Calculated properties

gaseous AlCl(NH2)2, name: diamidochloroaluminium by ωB97M-V//ωB97X-D3(BJ) -> N 2p share of the orbital emptied by vertical ionization 99 %, root-mean-square radius of the orbital emptied by vertical ionization 1.9 Å
gaseous InMe2(NiPr2), name: (diisopropylamido)dimethylindium by ωB97M-V//ωB97X-D3(BJ) -> N 2p share of the orbital emptied by vertical ionization 73 %, C 2p share of the orbital emptied by vertical ionization 13 %, In 5p share of the orbital emptied by vertical ionization 6 %, root-mean-square radius of the orbital emptied by vertical ionization 1.6 Å
gaseous W(NtBu)2(NMe2)2, name: bis(tert-butylimido)bis(dimethylamido)tungsten (BTBMW) by ωB97M-V//ωB97X-D3(BJ) -> N 2p share of the orbital emptied by vertical ionization 81 %, H 1s share of the orbital emptied by vertical ionization 14 %, root-mean-square radius of the orbital emptied by vertical ionization 2.5 Å
gaseous BF(NH2)2, name: diaminofluoroborane by ωB97M-V//ωB97X-D3(BJ) -> N 2p share of the orbital emptied by vertical ionization 100 %, root-mean-square radius of the orbital emptied by vertical ionization 1.6 Å
gaseous ZnMe(NEtMe), name: (ethylmethylamido)(methyl)zinc by ωB97M-V//ωB97X-D3(BJ) -> N 2p share of the orbital emptied by vertical ionization 75 %, H 1s share of the orbital emptied by vertical ionization 18 %, root-mean-square radius of the orbital emptied by vertical ionization 1.5 Å
gaseous triaz, name: the neutral radical of the 1,3-diisopropyltriazenido ligand by ωB97M-V//ωB97X-D3(BJ) -> N 2p share of the orbital emptied by vertical ionization 82 %, N 2s share of the orbital emptied by vertical ionization 6 %, H 1s share of the orbital emptied by vertical ionization 4 %, root-mean-square radius of the orbital emptied by vertical ionization 1.6 Å
gaseous Nb(NtBu)F3, name: (tert-butylimido)trifluoroniobium by ωB97M-V//ωB97X-D3(BJ) -> N 2p share of the orbital emptied by vertical ionization 50 %, Nb 4d share of the orbital emptied by vertical ionization 18 %, C 2p share of the orbital emptied by vertical ionization 17 %, F 2p share of the orbital emptied by vertical ionization 8 %, root-mean-square radius of the orbital emptied by vertical ionization 1.7 Å
gaseous SnMe3(NCO), name: (isocyanato)trimethyltin by ωB97M-V//ωB97X-D3(BJ) -> N 2p share of the orbital emptied by vertical ionization 37 %, C 2p share of the orbital emptied by vertical ionization 32 %, O 2p share of the orbital emptied by vertical ionization 22 %, Sn 5p share of the orbital emptied by vertical ionization 4 %, root-mean-square radius of the orbital emptied by vertical ionization 2.3 Å
gaseous GeMe(NH2)3, name: triamino(methyl)germane by ωB97M-V//ωB97X-D3(BJ) -> N 2p share of the orbital emptied by vertical ionization 98 %, root-mean-square radius of the orbital emptied by vertical ionization 1.9 Å
gaseous ZrCl3(NEtMe), name: trichloro(ethylmethylamido)zirconium by ωB97M-V//ωB97X-D3(BJ) -> N 2p share of the orbital emptied by vertical ionization 62 %, H 1s share of the orbital emptied by vertical ionization 12 %, Zr 4d share of the orbital emptied by vertical ionization 9 %, C 2p share of the orbital emptied by vertical ionization 7 %, Cl 3p share of the orbital emptied by vertical ionization 7 %, root-mean-square radius of the orbital emptied by vertical ionization 1.7 Å
gaseous SbH(NHMe)2, name: hydridobis(methylamido)antimony by ωB97M-V//ωB97X-D3(BJ) -> N 2p share of the orbital emptied by vertical ionization 85 %, H 1s share of the orbital emptied by vertical ionization 11 %, root-mean-square radius of the orbital emptied by vertical ionization 2.1 Å
gaseous Sn(iPr)(NMe2)3, name: tris(dimethylamido)(isopropyl)tin by ωB97M-V//ωB97X-D3(BJ) -> N 2p share of the orbital emptied by vertical ionization 78 %, H 1s share of the orbital emptied by vertical ionization 18 %, root-mean-square radius of the orbital emptied by vertical ionization 2.3 Å
gaseous GaCl2(Me-amd), name: dichloro(N,N'-dimethylacetamidinato)gallium by ωB97M-V//ωB97X-D3(BJ) -> N 2p share of the orbital emptied by vertical ionization 86 %, H 1s share of the orbital emptied by vertical ionization 10 %, root-mean-square radius of the orbital emptied by vertical ionization 1.8 Å
gaseous GeCl3(NEtMe), name: trichloro(ethylmethylamino)germane by ωB97M-V//ωB97X-D3(BJ) -> N 2p share of the orbital emptied by vertical ionization 68 %, H 1s share of the orbital emptied by vertical ionization 11 %, C 2p share of the orbital emptied by vertical ionization 10 %, Cl 3p share of the orbital emptied by vertical ionization 6 %, root-mean-square radius of the orbital emptied by vertical ionization 1.6 Å
gaseous TiF3(NMe2), name: (dimethylamido)trifluorotitanium by ωB97M-V//ωB97X-D3(BJ) -> N 2p share of the orbital emptied by vertical ionization 61 %, H 1s share of the orbital emptied by vertical ionization 17 %, Ti 3d share of the orbital emptied by vertical ionization 12 %, C 2p share of the orbital emptied by vertical ionization 5 %, F 2p share of the orbital emptied by vertical ionization 4 %, root-mean-square radius of the orbital emptied by vertical ionization 1.6 Å